Calculated properties

At the rev-vdW-DF2//r2SCAN+rVV10 level, the etch step (*N)SiF3 + HF(g) → *NH + SiF4(g) (HF breaking the last Si-N back bond, with a neighbouring group of the surface as the proton's relay; once the site has reacted with 2 HF) on β-Si3N4(0001) slab capped with 6.0 OH/nm² and 6.0 NH/nm² (in-plane cell area of 1.50 nm²) (remark: not checked against measurements; the surface is metastable, as it has a lower form) shows an adsorption energy ΔE_ads of the unreacted species (more negative = more strongly bound) of -0.61 eV, a net energy change from isolated reactants to isolated products of -0.51 eV, an energy of reaction for the most favourable site examined, with reactants and products at infinite separation of -0.70 eV and an energy change on forming the adsorbed products from the separated reactants of -0.84 eV. At the ωB97M-V//r2SCAN+rVV10 level, the reaction H2(g) + F* → H* + HF(g) (exchange with a surface group; the two bonds swap partners) at a surface Ge atom on F/Ge(001)-(2×1) (surface supercell of 2.56 nm²) (remark: not checked against measurements) shows an E_ads of the unreacted molecule (negative = bound) of -0.13 eV, an E(separated products) − E(separated reactants) of -0.01 eV, a pre-desorption reaction energy, from separated reactants to adsorbed products of -0.55 eV and a desorption energy of the gas-phase product of 0.54 eV. At the rev-vdW-DF2//r2SCAN+rVV10 level, the etch step CH2F2(g) → CH2F (on 1 O) + F (on 1 W) (CH2F2 breaking its C-F bond) on bare monoclinic WO3(001) (1.08 nm² cell) (remark: not checked against measurements) shows an adsorption energy E_ads prior to reaction, with negative values for exothermic adsorption of -0.47 eV and a product energy with respect to the separated reactants of -0.45 eV. According to RPBE//r2SCAN+rVV10, the reaction O-H* + Ti(NMe2)4 → O-Ti(NMe2)3* + HNMe2 (first ligand exchange) on hydroxylated monoclinic ZrO2(-111), with 2.3 terminal OH, 2.3 bridging OH and 2.3 H2O per nm² (1.33 nm² cell) (remark: not checked against measurements) has an E_ads of the unreacted molecule (negative = bound) of 0.66 eV, an E(separated products) − E(separated reactants) of -0.05 eV, an energy of reaction from isolated reactants to isolated products, at the best site identified of 0.36 eV, a pre-desorption reaction energy, from separated reactants to adsorbed products of 0.85 eV and a desorption energy of the gas-phase product of -0.90 eV. According to HSE06-D3(BJ)//r2SCAN+rVV10, the reaction PH2C(CH3)3(g) → PHC(CH3)3* + H* (dissociative adsorption) at facing atoms of two dimer rows (bare Si and bare Si) on clean (001) surface of silicon with 2×1 periodicity (surface supercell of 2.36 nm²) (remark: not checked against measurements) has an E_ads of the unreacted molecule (negative = bound) of -2.02 eV. According to r2SCAN+rVV10, the ligand transfer F* + SiHCl(CH3)2 → H* + SiFCl(CH3)2, which hands H to a top Ga atom (originally bonded to 5 F) on GaF3(01-12) (5-fold-coordinated site) (cell area 2.01 nm²) (remark: not checked against measurements) has an adsorption energy E_ads prior to reaction, with negative values for exothermic adsorption of -1.21 eV, an energy of reaction between the separated reactants and the separated products of -0.10 eV, an energy of the adsorbed product state with respect to the separated reactants of -1.00 eV and a desorption energy of the volatile product of 0.89 eV. At the r2SCAN+rVV10 level, the reaction O-SiMe3* + Ti(OiPr)4 → O-Ti(OiPr)3* + SiMe3(OiPr) (inhibitor's displacement; following O-H* + SiMe3(NMe2) → O-SiMe3* + HNMe2; the grafted Si is bonded to one O of the surface) on alpha-cristobalite SiO2 (101) surface, single silanol coverage 4.9 /nm² (surface supercell of 1.63 nm²) (remark: not checked against measurements) shows an E_ads of the unreacted molecule (negative = bound) of -1.46 eV, an E(separated products) − E(separated reactants) of -0.51 eV, an energy of reaction from isolated reactants to isolated products, at the best site identified of -0.73 eV, a pre-desorption reaction energy, from separated reactants to adsorbed products of -0.86 eV and a desorption energy of the gas-phase product of 0.35 eV. According to r2SCAN+rVV10, the etch step O2(g) → O (on 1 Mo and 1 S) + O (on 3 Mo) (O2 breaking its O-O bond) on MoS2 monolayer missing one top S in every 16 (in-plane cell area of 1.40 nm²) (remark: not checked against measurements) has an adsorption energy ΔE_ads of the unreacted species (more negative = more strongly bound) of -2.23 eV and an energy of reaction (infinitely separated reactants to product) of -3.90 eV. According to RPBE//r2SCAN+rVV10, the ligand transfer F* + SiHCl(CH3)2 → H* + SiFCl(CH3)2, which hands H to a top Al atom (originally bonded to 4 F and 2 O) on amorphous AlOF (1.39 nm² cell) (remark: not checked against measurements; one site of one small amorphous model; the starting site has a lower form) has an adsorption energy E_ads prior to reaction, with negative values for exothermic adsorption of 0.08 eV, an energy of reaction between the separated reactants and the separated products of 0.48 eV and an energy of the adsorbed product state with respect to the separated reactants of 1.63 eV. At the HSE06-D3(BJ)//r2SCAN+rVV10 level, the reaction O-H* + MgCp2 → O-Mg(C5H5)* + CpH (first ligand exchange) on anatase TiO2(001) ALD starting surface with 4.7 terminal hydroxyls (OH) per nm² (surface supercell of 1.28 nm²) (remark: not checked against measurements; a structure isn't fully relaxed) shows an E_ads of the unreacted molecule (negative = bound) of -1.10 eV. According to rev-vdW-DF2//r2SCAN+rVV10, the reaction SiH3CH3(g) → SiH2CH3* + H* (dissociative adsorption; SiH2CH3 goes to the P atom and H to the Ge atom) at the two atoms of one dimer (bare Ge and bare P) on clean (001) surface of germanium with 2×1 periodicity (surface supercell of 2.56 nm²) (remark: not checked against measurements) has an E_ads of the unreacted molecule (negative = bound) of -0.36 eV and an E_rxn (product vs. separated reactants) of -1.22 eV. At the HSE06-D3(BJ)//r2SCAN+rVV10 level, the ligand transfer O* + SOBr2 → O-SOBr* + Br*, which hands Br to a top In atom (originally bonded to 5 O) on adsorbate-free In2O3(111) (bixbyite) (cell area 1.78 nm²) (remark: not checked against measurements) shows an adsorption energy E_ads prior to reaction, with negative values for exothermic adsorption of -1.15 eV and a product energy with respect to the separated reactants of -1.94 eV. According to RPBE//r2SCAN+rVV10, the reaction GeH3SiH3(g) + H* → GeH3* + SiH4(g) (exchange with a surface group; the molecule's Ge atom gives one of its own H atoms to the leaving group, and takes the surface's) at a surface Ge atom next to Si on H-passivated Si(001)-2×1 (simulation cell of area 2.36 nm²) (remark: not checked against measurements) has a binding energy of the reactant to the surface (negative if bound) of 0.38 eV, a net energy change from isolated reactants to isolated products of -0.23 eV, a pre-desorption reaction energy E_rxn (vs. separated reactants) of -0.04 eV and an E_des of the gas-phase product of -0.19 eV. At the HSE06-D3(BJ)//r2SCAN+rVV10 level, the ligand transfer F* + SnCl2 → Cl* + SnFCl, which hands Cl to a top Hf atom (originally bonded to 5 F and 3 O) on fluorinated monoclinic HfO2(-111), with 18.3 F per nm² (1.31 nm² cell) (remark: not checked against measurements; the starting site has a lower form; the surface is metastable, as it has a lower form) shows an adsorption energy E_ads prior to reaction, with negative values for exothermic adsorption of -1.29 eV and an energy of reaction from isolated reactants to desorbed products, with the surface in its most stable structure found of 0.62 eV. At the RPBE//r2SCAN+rVV10 level, the reaction SiCl2(g) + CH3* → CH2(SiHCl2)* (insertion in a surface bond) at a surface Si atom on 4H-SiC(11-20) with all other surface sites terminated by H (H adsorbed on a neighboring C atom, simulation cell of 1.07 nm²) (remark: not checked against measurements) shows a binding energy of the reactant to the surface (negative if bound) of 0.06 eV and an energy change on forming the product from the separated reactants of -1.02 eV. According to RPBE//r2SCAN+rVV10, the reaction SiH4 → SiH3* + H* (dissociative adsorption) on clean (110) surface of Cu (surface supercell of 1.08 nm²) (remark: not checked against measurements) has an E_ads of the unreacted molecule (negative = bound) of 0.01 eV, an E_rxn (product vs. separated reactants) of -0.17 eV and a reaction energy at the most stable site found, from separated reactants to product of -0.40 eV. At the HSE06-D3(BJ)//r2SCAN+rVV10 level, the reaction N2H4(g) → NH2* + NH2* (dissociative adsorption; NH2 goes to the Al adatom and NH2 to the N rest atom) at an adatom and the nearest rest atom (bare Al and bare N) on clean AlN(000-1)-2×2 with Al adatoms (1.00 nm² cell) (remark: not checked against measurements) shows an E_ads of the unreacted molecule (negative = bound) of -2.24 eV and an E_rxn (product vs. separated reactants) of -3.28 eV. At the RPBE//r2SCAN+rVV10 level, the reaction O-H* + Mn(EtCp)2 → O-Mn(EtCp)* + EtCpH (first ligand exchange) on OH-terminated α-Al2O3(0001) with a bridging-OH coverage of 15.3 per nm² (surface supercell of 1.37 nm²) (remark: not checked against measurements; the gas's spin state is unsure) shows an E_ads of the unreacted molecule (negative = bound) of 0.85 eV, an E(separated products) − E(separated reactants) of -0.06 eV, an energy of reaction from isolated reactants to isolated products, at the best site identified of 0.04 eV and a pre-desorption reaction energy, from separated reactants to adsorbed products of 0.26 eV. According to HSE06-D3(BJ)//r2SCAN+rVV10 with a ωB97M-V cluster correction, the etch step (*C)2(*CF)CF + F(g) → (*C)(*CF)CF2 + *C• (F• breaking the C-C back bond) on diamond(100)(2×1) with each dimer atom capped by one F (cell area 1.01 nm²) (remark: not checked against measurements) has an adsorption energy E_ads prior to reaction, with negative values for exothermic adsorption of -0.02 eV and a product energy with respect to the separated reactants of 2.02 eV. At the HSE06-D3(BJ)//r2SCAN+rVV10 level, the reaction H2 → H* + H* (dissociative adsorption) on bare MgO(100) (1.41 nm² cell) (remark: not checked against measurements) shows an E_ads of the unreacted molecule (negative = bound) of -0.11 eV. According to rev-vdW-DF2//r2SCAN+rVV10, the etch step CH3Cl(g) → CH3 (on 3 Ti) + Cl (on 3 Ti) (CH3Cl breaking its C-Cl bond) on clean Ti(0001) slab (cell area 1.19 nm²) (remark: not checked against measurements; its electronic state is in doubt; r2SCAN+rVV10's magnetism here may be an artefact) has an adsorption energy E_ads prior to reaction, with negative values for exothermic adsorption of -0.62 eV and a product energy with respect to the separated reactants of -4.23 eV. According to RPBE//r2SCAN+rVV10, the reaction O-H* + InMe3 → O-InMe2* + CH4 (first ligand exchange) on GaAs(110) with full OH coverage of the surface Ga sites and full H coverage of the surface As sites (one per site) (surface supercell of 1.35 nm²) (remark: not checked against measurements) has an E_ads of the unreacted molecule (negative = bound) of 0.00 eV, an E(separated products) − E(separated reactants) of -0.96 eV, a pre-desorption reaction energy, from separated reactants to adsorbed products of -0.89 eV and a desorption energy of the gas-phase product of -0.07 eV. At the RPBE//r2SCAN+rVV10 level, the reaction O-H* + GaMe3 → O-GaMe2* + CH4 (first ligand exchange) on a-InGaZnO4 (6.9 OH/nm²) (simulation cell of area 1.16 nm²) (remark: not checked against measurements; one patch of a glass that a learned potential made) shows a binding energy of the reactant to the surface (negative if bound) of -0.23 eV, a net energy change from isolated reactants to isolated products of -1.40 eV, a pre-desorption reaction energy E_rxn (vs. separated reactants) of -1.24 eV and an E_des of the gas-phase product of -0.15 eV. At the ωB97M-V//r2SCAN+rVV10 level, the ligand transfer Cl* + Hdmae → dmae* + HCl (dmae = 2-dimethylaminoethoxide), which hands dmae to a top Ni atom (originally bonded to 5 Cl) on NiCl2(10-14) facet (cell area 1.44 nm²) (remark: not checked against measurements) shows an adsorption energy E_ads prior to reaction, with negative values for exothermic adsorption of -1.65 eV, an energy of the adsorbed product state with respect to the separated reactants of -0.78 eV and an energy of reaction from isolated reactants to desorbed products, with the surface in its most stable structure found of -0.83 eV.